DFT results

At the DFT-HSE06 level, SrCaZnAs2 (Cmc2_1) (+0.8% biaxial strain in the (100) plane) shows a unit-cell edge length a of 4.267 Å, a unit-cell edge length b of 16.80 Å, a c-axis length of 7.145 Å, a volumetric mass density of 4.447 g cm⁻³, an average distance from each atom to its closest neighbor of 2.761 Å and a d_min(As–first shell) of 2.541 Å.
According to DFT-r2SCAN, WMoIrCo (Pmmm) (+2.4% biaxial strain in the (001) plane, other dimensions held) has an average distance from each atom to its closest neighbor of 2.731 Å, a d_min(Co–first shell) of 2.731 Å and a maximum distance from Co to its first-shell neighbors of 2.752 Å.
According to DFT-r2SCAN, Ga2Al2In3P7 (Imm2) has a computed minimum direct energy gap of 1.955 eV.
According to LDA+SOC, Li3SbS4 (P-43m) (remark: doubtful: it includes the strain energy of another functional's geometry) has a formation energy per atom of -0.9 eV atom⁻¹.
At the mBEEF level, ReNi2 (Cmcm) shows a formation energy per atom of 0.0 eV atom⁻¹.
At the mBEEF level, MgPtPdSn (Pmmm) shows a V/N of 16 Å3/atom.
According to HSE12s+SOC, WNbGe2Si2 (Cm) has a computed Eg of 0.0 eV.
According to DFT-PBEsol, KMg4Sb3 (R-3m) has a computed minimum direct energy gap of 0.693 eV.